Simulation summary

hybrid DFT (HSE06) run on ScZrF6 (Fm-3m, No. 225) finished: calculated E_g = 0.0 eV
HSE06+D3(BJ) run on SnZrS3Se (Cm, No. 8) finished: calculated E_g = 0.6 eV
hybrid DFT (HSE06) run on Ti10PbSi (C2/m, No. 12) finished: calculated E_g = 0.0 eV
mBEEF run on Ta2TiNi (P4mm, No. 99), at the lattice parameters of Zr2TiNi finished: calculated E_g = 0.0 eV
hybrid DFT (HSE06) run on Ba2SrY4O9 (R3, No. 146) finished: calculated E_g = 5.1 eV
evGW0@PBEsol run on LaScTa2O8 (C2, No. 5), -1% (100) biaxial strain finished: calculated E_g = 6.0 eV
DFT-PBEsol run on Sr2ScTaO6 (P4/mmm, No. 123) finished: calculated E_g = 2.9 eV
hybrid DFT (HSE06) run on V2CuC (R3m) finished: calculated E_g = 0.0 eV
B3PW91 run on CuAgGa2Br8 (C2) finished: calculated E_g = 3.7 eV
hybrid DFT (HSE06) run on PbCdSn2Se4 (P2/m, No. 10), +0.8% (001) biaxial strain finished: calculated E_g = 0.0 eV
evGW0@r2SCAN run on Al2NP (Pmn21, No. 31), +1.5% (001) biaxial strain finished: calculated E_g = 1.6 eV
hybrid DFT (HSE06) run on hexagonal Ga2S3 (P61, No. 169), +1% (11-20) biaxial strain finished: calculated E_g = 2.9 eV [experimental value: unstrained Ga2S3 (Cc): band gap 2.8 eV]
r2SCAN+rVV10 run on W2O2Cl5F (C2/m, No. 12) finished: calculated E_g = 0.0 eV
hybrid DFT (HSE06) run on BaSrPtO3 (C2/m, No. 12) finished: calculated E_g = 2.1 eV
hybrid DFT (HSE06) run on Ag6N2O6SeS (R3) finished: calculated E_g = 2.3 eV
vdW-DF3-opt1 run on P2Se (C2/m, No. 12) finished: calculated E_g = 0.3 eV